Relaxed structures from a DFT study of an ordered monolayer of the carboxylic acid C7H6O2 (R-COOH → RCOO* + H*, R = phenyl, H* on a surface anion) on bare monoclinic ZrO2(001)

They can include metastable forms, forms that only their symmetry keeps from distorting, and reference structures, such as a clean host or a free molecule. Many lattices were held, and may come from another functional. Learned potentials proposed many of the starting structures, and made any amorphous part.

A slab (7 C, 6 H, 18 O and 8 Zr atoms), relaxed in rev-vdW-DF2 with the first 6 atoms held:
39
Lattice="5.1277 0 0 0 5.2321 0 0 0 36" pbc="T T F"
O 4.068 3.734 1
O 1.314 1.067 1.239
Zr 2.827 5.001 1.897
Zr 0.121 2.426 2.085
O 1.55 3.726 2.686
O 3.697 1.302 2.989
O 3.971 3.984 3.598
O 0.929 1.583 3.992
Zr 2.513 2.827 4.506
Zr 4.821 0.213 4.835
O 1.263 4.185 5.341
O 3.256 1.307 5.778
O 3.653 3.882 6.214
O 0.502 0.99 6.701
Zr 2.122 4.992 7.179
Zr 4.388 2.384 7.51
O 0.892 3.581 7.998
O 2.854 1.304 8.458
O 3.246 3.97 8.88
O 0.093 1.552 9.355
Zr 1.695 2.762 9.853
Zr 4.044 0.164 10.2
O 0.535 4.221 10.664
H 1.522 0.22 10.986
O 2.222 0.951 10.997
O 3.18 3.4 11.46
O 4.506 1.616 11.931
C 4.026 2.75 12.216
H 2.909 4.918 13.418
C 4.447 3.399 13.482
H 0.94 2.01 13.781
C 3.764 4.522 13.972
C 0.417 2.88 14.187
C 4.178 5.119 15.163
C 0.829 3.484 15.372
H 3.65 0.765 15.543
H 1.695 3.092 15.911
C 0.147 4.604 15.86
H 0.477 5.082 16.786

A slab (7 C, 6 H, 18 O and 8 Zr atoms), relaxed in rev-vdW-DF2 with the first 6 atoms held:
39
Lattice="5.1277 0 0 0 5.2321 0 0 0 36" pbc="T T F"
O 4.068 3.734 1
O 1.314 1.067 1.239
Zr 2.827 5.001 1.897
Zr 0.121 2.426 2.085
O 1.55 3.726 2.686
O 3.697 1.302 2.989
O 3.976 3.983 3.595
O 0.93 1.578 3.996
Zr 2.522 2.816 4.5
Zr 4.825 0.206 4.838
O 1.266 4.173 5.342
O 3.26 1.3 5.772
O 3.66 3.874 6.204
O 0.501 0.975 6.718
Zr 2.125 4.97 7.172
Zr 4.404 2.393 7.511
O 0.902 3.568 8.004
O 2.84 1.309 8.438
O 3.256 3.969 8.869
O 0.037 1.608 9.402
Zr 1.742 2.676 9.848
Zr 3.937 0.212 10.211
O 0.597 4.28 10.743
O 2.25 0.989 10.927
H 1.257 5.036 10.974
O 3.22 3.441 11.431
O 4.508 1.651 12
C 4.017 2.785 12.246
H 2.771 4.93 13.366
C 4.34 3.449 13.534
H 0.842 2.102 13.944
C 3.597 4.555 13.976
C 0.273 2.96 14.312
C 3.916 5.163 15.189
H 3.34 0.793 15.533
C 0.594 3.578 15.517
C 4.979 4.679 15.957
H 1.433 3.211 16.113
H 0.108 5.168 16.9

A slab (7 C, 6 H, 18 O and 8 Zr atoms), relaxed in rev-vdW-DF2 with the first 6 atoms held:
39
Lattice="5.1277 0 0 0 5.2321 0 0 0 36" pbc="T T F"
O 4.068 3.734 1
O 1.314 1.067 1.239
Zr 2.827 5.001 1.897
Zr 0.121 2.426 2.085
O 1.55 3.726 2.686
O 3.697 1.302 2.989
O 3.977 3.992 3.59
O 0.907 1.605 4.023
Zr 2.523 2.824 4.498
Zr 4.811 0.207 4.846
O 1.291 4.218 5.307
O 3.235 1.295 5.774
O 3.671 3.856 6.19
O 0.44 0.918 6.788
Zr 2.129 4.979 7.152
Zr 4.391 2.406 7.535
O 0.947 3.506 7.922
O 2.817 1.306 8.438
O 3.274 3.986 8.84
O 5.083 1.767 9.558
Zr 1.741 2.742 9.842
Zr 3.888 0.234 10.18
O 0.619 4.397 10.551
H 1.216 5.108 10.944
O 2.296 1.174 10.967
O 3.056 3.746 11.461
O 4.202 0.071 12.512
C 3.496 4.255 12.586
H 1.93 2.068 12.994
C 2.296 2.512 13.922
C 3.151 3.624 13.874
H 4.328 5.038 14.997
C 3.671 4.168 15.059
H 1.292 1.092 15.19
C 1.955 1.959 15.154
C 2.473 2.5 16.334
C 3.335 3.601 16.286
H 3.743 4.021 17.209
H 2.208 2.058 17.298

A slab (14 C, 12 H, 52 O and 24 Zr atoms), relaxed in rev-vdW-DF2 with the first 18 atoms held:
102
Lattice="-10.2553 5.2321 0 -5.1277 -5.2321 0 0 0 36" pbc="T T F"
O -11.315 -1.499 1
O -6.187 -1.498 1
O -11.315 3.734 1
O -14.069 1.067 1.239
O -8.942 1.067 1.239
O -3.814 1.067 1.239
Zr -12.556 -0.231 1.897
Zr -7.429 -0.231 1.897
Zr -2.301 -0.231 1.897
Zr -5.007 -2.806 2.085
Zr -10.134 2.426 2.085
Zr -5.007 2.426 2.085
O -8.705 -1.506 2.686
O -3.577 -1.506 2.686
O -8.705 3.726 2.686
O -6.558 -3.93 2.989
O -11.686 1.302 2.989
O -6.558 1.302 2.989
O -11.411 -1.26 3.607
O -6.291 -1.245 3.607
O -11.418 3.988 3.584
O -4.19 -3.658 3.957
O -9.305 1.552 3.98
O -4.187 1.553 3.983
Zr -7.737 -2.431 4.51
Zr -2.621 -2.403 4.491
Zr -7.744 2.821 4.519
Zr -5.442 -4.999 4.821
Zr -10.547 0.201 4.826
Zr -5.444 0.216 4.851
O -9.014 4.179 5.336
O -9.041 -1.147 5.416
O -3.91 -1.085 5.396
O -12.091 1.302 5.711
O -7.004 -3.935 5.779
O -7.006 1.284 5.783
O -11.757 -1.372 6.239
O -6.605 -1.36 6.214
O -1.49 -1.343 6.158
O -4.579 -4.14 6.62
O -9.722 1.001 6.676
O -4.601 1.059 6.719
Zr -13.254 -0.174 7.134
Zr -8.163 -0.308 7.177
Zr -3.016 -0.258 7.18
Zr -10.934 2.449 7.45
Zr -5.835 -2.811 7.573
Zr -5.902 2.367 7.573
O -9.396 3.749 8.005
O -4.264 -1.538 8.19
O -9.629 -1.402 8.241
O -12.492 1.373 8.309
O -7.485 1.273 8.405
O -7.413 -3.968 8.457
O -7.033 -1.369 8.824
O -1.772 -1.33 8.762
O -12.128 -1.265 8.955
O -4.887 -3.749 9.272
O -5.106 1.486 9.441
O -10.091 1.679 9.366
Zr -3.223 -2.646 9.771
Zr -8.664 3.054 9.92
Zr -8.512 -2.638 9.963
Zr -10.682 -0.125 9.957
Zr -1.084 0.149 10.125
Zr -6.728 0.339 10.164
O -8.776 -0.634 10.569
O -12.298 1.112 10.859
O -9.781 4.341 10.897
O -7.201 -3.603 11.063
O -2.616 -1.061 11.08
O -7.622 1.809 11.101
O -5.691 -0.916 11.497
O -4.455 -2.775 11.705
H -12.6 0.843 11.747
O -11.187 -1.069 11.825
O -9.728 -2.796 11.881
H -3.098 -0.755 11.866
C -5.362 -2.001 12.131
C -10.659 -2.108 12.391
H -7.356 -0.578 13.318
C -6.027 -2.284 13.425
H -12.866 -1.151 13.648
C -6.06 2.728 13.723
H -4.859 -4.063 13.772
C -7.049 -1.449 13.9
H -4.511 1.267 14.03
C -5.643 -3.412 14.166
C -7.218 3.326 14.24
C -5.406 1.727 14.453
C -7.677 -1.741 15.108
C -6.272 -3.697 15.374
H -8.479 -1.095 15.472
C -7.71 2.929 15.481
C -5.895 1.338 15.698
C -7.289 -2.861 15.847
H -5.974 -4.577 15.95
H -8.619 3.387 15.878
C -7.047 1.939 16.214
H -5.386 0.555 16.263
H -7.79 -3.09 16.791
H -7.435 1.628 17.186

A slab (14 C, 12 H, 52 O and 24 Zr atoms), relaxed in rev-vdW-DF2 with the first 18 atoms held:
102
Lattice="-10.2553 5.2321 0 -5.1277 -5.2321 0 0 0 36" pbc="T T F"
O -11.315 -1.499 1
O -6.187 -1.498 1
O -11.315 3.734 1
O -14.069 1.067 1.239
O -8.942 1.067 1.239
O -3.814 1.067 1.239
Zr -12.556 -0.231 1.897
Zr -7.429 -0.231 1.897
Zr -2.301 -0.231 1.897
Zr -5.007 -2.806 2.085
Zr -10.134 2.426 2.085
Zr -5.007 2.426 2.085
O -8.705 -1.506 2.686
O -3.577 -1.506 2.686
O -8.705 3.726 2.686
O -6.558 -3.93 2.989
O -11.686 1.302 2.989
O -6.558 1.302 2.989
O -11.411 -1.256 3.606
O -6.291 -1.25 3.614
O -11.42 3.99 3.588
O -4.189 -3.658 3.958
O -9.31 1.561 3.978
O -4.187 1.554 3.982
Zr -7.741 -2.427 4.518
Zr -2.625 -2.401 4.494
Zr -7.744 2.823 4.512
Zr -5.449 -4.994 4.821
Zr -10.55 0.21 4.825
Zr -5.443 0.216 4.846
O -9.01 4.189 5.328
O -9.034 -1.119 5.391
O -3.91 -1.09 5.395
O -12.1 1.314 5.738
O -6.998 -3.931 5.778
O -6.99 1.304 5.768
O -11.749 -1.359 6.24
O -6.618 -1.357 6.244
O -1.489 -1.338 6.17
O -4.573 -4.131 6.631
O -9.721 1.005 6.666
O -4.599 1.041 6.703
Zr -13.267 -0.187 7.127
Zr -8.183 -0.305 7.192
Zr -3.024 -0.271 7.19
Zr -10.948 2.437 7.455
Zr -5.876 2.372 7.537
Zr -5.821 -2.808 7.584
O -9.405 3.735 7.984
O -9.516 -1.536 8.167
O -4.275 -1.539 8.177
O -12.439 1.282 8.392
O -7.457 1.283 8.398
O -7.409 -3.97 8.457
O -1.78 -1.365 8.791
O -7.027 -1.335 8.905
O -12.154 -1.269 8.961
O -4.893 -3.756 9.298
O -10.048 1.64 9.313
O -5.053 1.439 9.41
Zr -8.532 -2.621 9.924
Zr -3.257 -2.63 9.883
Zr -8.685 3.013 9.902
Zr -11.167 0.176 10.057
Zr -1.114 0.155 10.125
Zr -6.635 0.383 10.136
O -8.821 -0.555 10.645
O -9.838 4.285 10.864
O -7.228 -3.548 11.04
O -2.78 -0.898 11.033
O -12.376 1.353 10.984
O -7.607 1.801 11.095
H -8.871 -0.454 11.618
O -4.581 -2.677 11.719
O -5.816 -0.807 11.656
O -11.223 -1.066 11.796
H -3.292 -0.506 11.761
O -9.764 -2.787 11.861
C -5.478 -1.94 12.204
C -10.721 -2.115 12.357
C -6.139 -2.324 13.474
H -5.047 -4.177 13.609
H -12.867 -1.051 13.588
H -7.349 -0.538 13.59
C -6.149 2.727 13.677
H -4.669 1.197 14.003
C -5.802 -3.543 14.081
C -7.111 -1.498 14.055
C -7.277 3.39 14.183
C -5.546 1.7 14.415
C -7.747 -1.891 15.231
C -6.439 -3.931 15.256
C -7.796 3.022 15.422
H -8.509 -1.248 15.679
H -1.055 0.349 15.726
C -6.064 1.343 15.659
C -7.413 -3.107 15.831
H -8.678 3.532 15.816
H -5.596 0.539 16.233
C -7.189 2.002 16.162
H -7.918 -3.417 16.748
H -7.597 1.718 17.135

A slab (14 C, 12 H, 52 O and 24 Zr atoms), relaxed in rev-vdW-DF2 with the first 18 atoms held:
102
Lattice="-10.2553 5.2321 0 -5.1277 -5.2321 0 0 0 36" pbc="T T F"
O -11.315 -1.499 1
O -6.187 -1.498 1
O -11.315 3.734 1
O -14.069 1.067 1.239
O -8.942 1.067 1.239
O -3.814 1.067 1.239
Zr -12.556 -0.231 1.897
Zr -7.429 -0.231 1.897
Zr -2.301 -0.231 1.897
Zr -5.007 -2.806 2.085
Zr -10.134 2.426 2.085
Zr -5.007 2.426 2.085
O -8.705 -1.506 2.686
O -3.577 -1.506 2.686
O -8.705 3.726 2.686
O -6.558 -3.93 2.989
O -11.686 1.302 2.989
O -6.558 1.302 2.989
O -11.417 -1.247 3.607
O -6.282 -1.25 3.603
O -11.415 3.986 3.589
O -4.189 -3.663 3.972
O -9.331 1.589 3.989
O -4.193 1.565 3.994
Zr -7.737 -2.419 4.503
Zr -2.609 -2.415 4.502
Zr -7.753 2.834 4.513
Zr -5.435 -5.015 4.83
Zr -10.566 0.223 4.83
Zr -5.443 0.214 4.844
O -9.002 -1.055 5.321
O -3.897 -1.094 5.378
O -9 4.191 5.363
O -7.004 -3.943 5.77
O -12.126 1.295 5.773
O -7.004 1.304 5.758
O -11.749 -1.36 6.237
O -6.615 -1.364 6.219
O -1.469 -1.371 6.178
O -4.591 -4.163 6.664
O -9.749 1.002 6.691
O -4.64 0.994 6.725
Zr -8.173 -0.273 7.15
Zr -3.009 -0.268 7.154
Zr -13.247 -0.19 7.183
Zr -5.849 -2.831 7.539
Zr -10.956 2.416 7.549
Zr -5.9 2.383 7.519
O -9.43 -1.643 7.975
O -9.37 3.701 8.052
O -4.324 -1.509 8.158
O -7.416 -3.963 8.414
O -7.451 1.287 8.395
O -12.554 1.354 8.446
O -1.828 -1.315 8.763
O -7.045 -1.295 8.9
O -12.069 -1.233 8.969
O -4.981 -3.705 9.314
O -10.082 1.605 9.394
O -5.089 1.522 9.521
Zr -8.531 -2.556 9.812
Zr -3.366 -2.547 9.782
Zr -8.66 3.03 9.992
Zr -1.198 0.181 10.136
Zr -6.601 0.365 10.119
Zr -11.003 0.038 10.274
O -9.368 -0.988 10.723
O -9.989 4.231 10.84
O -2.875 -0.885 11.011
O -12.312 1.589 11.033
O -7.371 -3.555 11.057
O -7.818 1.504 11.074
O -12.432 -1.194 11.561
O -5.756 -0.889 11.571
H -3.43 -0.435 11.671
O -4.568 -2.773 11.761
H -12.284 1.82 11.979
C -5.473 -2.003 12.187
C -12.032 -0.747 12.713
O -11.055 0.062 12.712
H -8.506 2.322 13.05
H -7.622 -0.688 13.205
C -6.213 -2.321 13.428
C -7.32 -1.548 13.808
H -4.992 -4.049 13.864
C -12.738 -1.155 13.946
C -8.432 2.939 13.949
C -5.846 -3.445 14.183
C -8.062 -1.909 14.931
C -12.605 -0.38 15.108
H -11.964 0.505 15.085
H -9.737 1.686 15.111
C -9.112 2.582 15.112
H -8.939 -1.321 15.21
C -6.583 -3.793 15.311
C -7.695 -3.029 15.682
H -1.17 0.561 15.895
C -13.304 -0.731 16.26
C -8.992 3.365 16.264
H -8.282 -3.314 16.558
H -13.215 -0.118 17.16
H -9.533 3.089 17.172

A slab (14 C, 12 H, 52 O and 24 Zr atoms), relaxed in rev-vdW-DF2 with the first 18 atoms held:
102
Lattice="-10.2553 5.2321 0 -5.1277 -5.2321 0 0 0 36" pbc="T T F"
O -11.315 -1.499 1
O -6.187 -1.498 1
O -11.315 3.734 1
O -14.069 1.067 1.239
O -8.942 1.067 1.239
O -3.814 1.067 1.239
Zr -12.556 -0.231 1.897
Zr -7.429 -0.231 1.897
Zr -2.301 -0.231 1.897
Zr -5.007 -2.806 2.085
Zr -10.134 2.426 2.085
Zr -5.007 2.426 2.085
O -8.705 -1.506 2.686
O -3.577 -1.506 2.686
O -8.705 3.726 2.686
O -6.558 -3.93 2.989
O -11.686 1.302 2.989
O -6.558 1.302 2.989
O -11.403 -1.253 3.594
O -6.288 -1.246 3.614
O -11.416 3.993 3.594
O -4.213 -3.634 3.999
O -9.321 1.575 3.996
O -4.2 1.577 3.994
Zr -7.738 -2.422 4.515
Zr -2.623 -2.399 4.497
Zr -7.73 2.817 4.503
Zr -5.454 -5.005 4.834
Zr -10.555 0.202 4.834
Zr -5.431 0.21 4.846
O -8.979 4.217 5.293
O -8.998 -1.081 5.369
O -3.872 -1.051 5.356
O -7.014 -3.936 5.769
O -12.127 1.303 5.752
O -6.993 1.291 5.774
O -11.727 -1.37 6.206
O -1.483 -1.352 6.192
O -6.594 -1.375 6.256
O -4.653 -4.244 6.738
O -9.762 0.979 6.705
O -4.607 1 6.728
Zr -13.282 -0.249 7.126
Zr -8.134 -0.26 7.181
Zr -2.999 -0.251 7.198
Zr -11.015 2.395 7.464
Zr -5.831 2.392 7.541
Zr -5.839 -2.822 7.593
O -9.388 3.574 7.89
O -4.185 -1.682 8.039
O -9.446 -1.52 8.103
O -7.349 -3.977 8.45
O -12.553 1.295 8.403
O -7.407 1.285 8.425
O -12.169 -1.309 8.849
O -7.027 -1.251 8.941
O -1.815 -1.306 8.898
O -10.178 1.596 9.387
O -5.021 1.607 9.417
O -5.03 -3.584 9.579
Zr -8.565 2.728 9.744
Zr -3.276 -2.583 9.894
Zr -8.618 -2.348 10.01
Zr -11.303 0.099 10.062
Zr -6.311 0.286 10.22
Zr -1.247 0.258 10.22
O -4.524 -0.984 10.64
O -9.533 4.333 10.665
O -10.011 -1.14 10.877
O -12.761 1.047 11.023
O -2.708 1.329 11.009
O -7.544 1.66 11.019
H -14.066 -0.203 11.066
H -4.057 -0.477 11.34
O -2.065 -1.483 11.51
O -7.393 -1.212 11.55
C -1.649 -0.953 12.643
O -5.939 0.081 12.568
O -0.919 0.072 12.565
C -6.801 -0.843 12.654
H -13.153 1.896 13.052
H -8.983 -2.368 13.163
C -7.152 -1.5 13.926
C -2.075 -1.535 13.928
C -2.736 -2.773 13.974
C -8.327 -2.26 14.028
H -5.391 -0.765 14.933
C -6.309 -1.349 15.037
C -1.832 -0.818 15.111
H -1.331 0.15 15.05
C -8.663 -2.853 15.243
H -13.91 0.976 15.235
C -13.4 1.941 15.201
H -4.456 1.797 15.322
C -6.643 -1.956 16.244
C -7.823 -2.7 16.35
C -2.25 -1.341 16.331
C -2.902 -2.578 16.378
H -5.985 -1.846 17.109
H -8.089 -3.166 17.302
H -3.222 -2.988 17.338
H -2.067 -0.784 17.253
